Calculated properties

Ca-ended CaSnO$_3$(010)–Cu(111) interface by r2SCAN+rVV10 => spacing 2.26 Å